First-principles data

When Hg₂Mo₂O₇ (space group No. 13) is calculated with r²SCAN, the Hg 5d electron count per atom (filled states) is 9.9, the band center ε_5d − E_VBM of occupied Hg states is -5.09 eV, the Mo 4d electron count per atom (filled states) is 3.4, the band center ε_4d − E_VBM of occupied Mo states is -4.37 eV, the O 2p electron count per atom (filled states) is 4.8 and the band center ε_2p − E_VBM of occupied O states is -2.73 eV. When BaMg₅As₄ (space group No. 164) is calculated with r2SCAN + SOC, the r2SCAN band gap with spin-orbit coupling is 1.12 eV. When monoclinic MgB₁₂C₂ is calculated with r2SCAN shifted to the HSE06 gap, the photon energy at which the direct absorption coefficient reaches 1 μm⁻¹ is 4.05 eV, the theoretical absorption onset energy minus bandgap is 0.77 eV, the photon energy at which the direct absorption coefficient reaches 10 μm⁻¹ is 4.66 eV, the optical absorption coefficient for vertical transitions at a wavelength of 589 nm is 0.00 per μm and the ideal PCE at 0.5 μm absorber thickness (direct transitions only) is 0.1 %. We ran r²SCAN on VCrMn₂ (space group No. 123) and found that its bulk modulus is 96 GPa. When double perovskite Ba₂LuOsO₆ is calculated with r²SCAN, the principal component of the electric field gradient at the barium site is 0.14 ×10²¹ V/m², the EFG asymmetry parameter η at the Ba site is 0.00, the abs(CQ) for Ba is 0.801 MHz, the frequency of the uppermost Ba NQR line is 0.400 MHz, the principal component of the electric field gradient at the lutetium site is -0.59 ×10²¹ V/m² and the EFG asymmetry parameter η at the Lu site is 0.00. We ran GW (G₀W₀@r2SCAN) on calcium dioxide (space group No. 71) and found that its theoretical smallest direct gap is 6.07 eV, its spectral weight of the quasiparticle peak at the VBM is 0.79 and its spectral weight of the quasiparticle peak at the CBM is 0.82. We ran r2SCAN+rVV10 on InSn3Se4 (space group P4/mmm) and found that its In 5s electron count per atom (filled states) is 1.5, its indium 5s band centre (filled states only, Fermi level at zero) is -4.48 eV, its In 5p electron count per atom (filled states) is 1.4, its Sn 5s electron count per atom (filled states) is 1.9, its tin 5s band centre (filled states only, Fermi level at zero) is -6.26 eV and its Sn 5p electron count per atom (filled states) is 1.8. We ran r2SCAN+U on chromic fluoride (space group No. 62) and found that its B/G is 0.98, its vl is 5.30 km/s, its transverse elastic wave velocity vt is 3.48 km/s, its average speed of sound is 3.81 km/s, its Debye temperature is 496 K and its amorphous limit of the lattice thermal conductivity is 1.3 W m-1 K-1. When AgMgGaSe3 (space group Cm) is calculated with HSE, the theoretical smallest direct gap is 1.36 eV and the theoretical Eg (with SOC) is 1.30 eV. When InAl₃As₄ (space group No. 215) is calculated with r²SCAN, the As 4p electron count per atom (filled states) is 3.9 and the band center ε_4p − E_VBM of occupied As states is -2.51 eV. When the 119Sn Mössbauer parameters of Mg₃Sn(CO₃)₄ (space group No. 155) is calculated with r²SCAN, the isomeric shift of Sn referred to CaSnO₃ or SnO₂ is 4.62 mm/s, the quadrupole splitting (QS) at the Sn site is 0.35 mm/s, the principal component of the electric field gradient at the tin site is -4.18 ×10²¹ V/m² and the EFG asymmetry parameter η at the Sn site is 0.00. When MnRu₂As (space group No. 225) is calculated with r²SCAN, the relative change in magnetic moment per unit volumetric strain, (dM/M)/(dV/V) is 0.56 and the bulk modulus B is 224 GPa. We ran HSE on rutile palladium(IV) oxide and found that its me* (lightest direction) is 0.18 m₀, its electron effective mass along the heaviest direction is 0.43 m₀, its density-of-states mass of conduction electrons is 0.24 m₀, its effective density of states at the conduction band edge at 300 K is 2.9e+18 cm⁻³, its valence-band hole effective mass is 2.1 m₀ and its minimum hole effective mass over all directions is 1.4 m₀. We ran r²SCAN on K₂LiPt₂O₆ (space group No. 12) and found that its average net Bader charge per K atom is 0.86 e, its average net Bader charge per Li atom is 0.91 e, its average net Bader charge per Pt atom is 1.65 e and its average net Bader charge per O atom is -0.99 e. We ran r2SCAN shifted to the HSE06 gap on PtSi₃As₂ (space group No. 1) and found that its long-wavelength index of refraction is 4.16, its electronic dielectric constant is 17.3, its index of refraction n for 589 nm light is 5.02, its birefringence in the long-wavelength limit is 0.259, its birefringence at a wavelength of 589 nm is 0.452 and its photon energy at which the direct absorption coefficient reaches 1 μm⁻¹ is 1.30 eV. We ran r2SCAN+rVV10 on ZnGa₂Te₃Se (space group No. 1) and found that its average atomic basin volume of zinc from Bader analysis is 16.5 Å^3, its average atomic basin volume of gallium from Bader analysis is 17.1 Å^3, its average atomic basin volume of tellurium from Bader analysis is 38.7 Å^3 and its average atomic basin volume of selenium from Bader analysis is 32.6 Å^3.